First-principles data

With LDA, we obtain for thallium palladium mercury iodide (Tl2PdHgI6) (C2/m, monoclinic) a theoretical Eg of 1.14 eV. With CAM-B3LYP, we obtain for CdSrAsI (R-3m, rhombohedral) (-2% biaxial strain in the (0001) plane) (remark: doubtful: the k-mesh, or the interpolation on it, may be too coarse) a theoretical lowest direct bandgap of 4.780 eV. With r²SCAN, we obtain for Ga5Al3Sb4As4 (Amm2) (+1.5% uniaxial strain along [100]) a V/N of 26.1 Å^3/atom. Calculations on the Sc-Ru-Ag compound Sc3RuAg2 (P4/mmm, tetragonal) (+1% uniaxial strain along [001]) with LAK yield a V/N of 19.9 Å^3/atom.